Simulation summary

According to RPBE ΔSCF on r2SCAN+rVV10 geometries, a surface Co atom (bonded to 7 Si, and to Al of the adsorbate; 0.6 Å below the adsorbate-free surface's top heavy atom) beside intact adsorbed AlMe2Cl on clean Si-Co-Si trilayer-terminated CoSi2(111) (coverage 0.91 per nm²) (remark: its lab check passed, but had no case like this; its calibration, in a metal, may not carry over; at best metastable, as a reacted form is lower) has a core-level Co 2p3/2 binding energy (from the Fermi level, calibrated to one measured line) of 778.59 eV. According to PBEsol ΔSCF on r2SCAN+rVV10 geometries, a Co atom (in C10H8Co; bonded to 10 C, and to Co of the surface) of reacted CoCp2 (split into C10H8Co (on Co) and 2 × H (on Co)) on adsorbate-free Co (0001) facet (coverage 1.19 per nm²) (remark: its lab check passed, but had no case like this; its calibration, in a metal, may not carry over; other products may be lower; less sure for a transition metal in a compound) has a core-level Co 2p3/2 binding energy (from the Fermi level, calibrated to one measured line) of 779.49 eV.